{"formula": "α-Al2O3", "sg": "R-3c", "case": "Ge on Al's site next to a vacancy of Al, charge -1, spin 1/2, about C1 symmetry, nucleus: Al with 6 O at 1.86 to 1.94 Å, 1.89 Å from the atom with the most spin", "xc": "DD-PBE0 on HSE06 geometries", "remark": "the isotropic part lacks core polarization", "²⁷Al Fermi contact coupling A_iso [MHz]": -20.0, "axial hyperfine coupling constant b of ²⁷Al with A∥ = a + 2b [MHz]": 1.14}
{"formula": "wurtzite AlN", "sg": "P63mc", "case": "Al on N's site, charge 0, spin 1, about C3v symmetry, nucleus: Al with 4 Al at 2.29 to 2.33 Å, part of the defect and with the most spin", "xc": "HSE06 hybrid DFT", "remark": "the isotropic part lacks core polarization", "²⁷Al Fermi contact coupling A_iso [MHz]": -7.64, "axial hyperfine coupling constant b of ²⁷Al with A∥ = a + 2b [MHz]": -31.1}